DFT results

compound & space group & case & theory & remark & result \\
\hline
W2O3(PO4)2 & Pnma & interstitial H & r²SCAN with HSE06 band edges & further charges may be stable & N$_{unpaired}$ (q = +1) 0.00; N$_{unpaired}$ (q = 0) 1 \\
AgInTe2 & I-42d & interstitial In & DFT-HSE06 & - & (+/0) defect level above the top of the valence band 0.99 eV; (+/0) defect level below the bottom of the conduction band 0.00 eV \\
Ag1 Ca1 & #63 & interchange of one Ag atom and one Ca atom, charge: 0 & DFT-r2SCAN & - & E$_{f}$ (close antisite pair) 1.75 eV \\
Al2GeO4F2 & Pnma & Ge on Al's site & DFT-HSE06 & - & (+/-) defect level above the top of the valence band 5.21 eV; (+/-) defect level below the bottom of the conduction band 1.26 eV \\
CsTbZnSe3 & Cmcm & Al on Zn's site, in the growth that favours it most & r²SCAN+rVV10 with HSE06 band edges & further charges may be stable & defect formation energy E^f for a mid-gap Fermi level -0.03 eV \\
C$_{2}$H$_{5}$KN$_{3}$O$_{3}$PS$_{2}$ & #2 & (001)-oriented surface, H-terminated, with HS beneath & r²SCAN+rVV10 & - & γ$_{surf}$ 0.2 J/m² \\
Ca1 O4 Zn3 & #8 & Li substituting for Ca & r²SCAN with HSE06 band edges & - & PL band width W(300 K) for electron capture by the 0 state 0.56 eV \\
Ag3 N1 O3 Se1 & #161 & (10-11)-oriented surface, terminated by a half layer of O, with O and Ag beneath, from the bulk band edges & DFT-r2SCAN & - & ionization energy 5.7 eV \\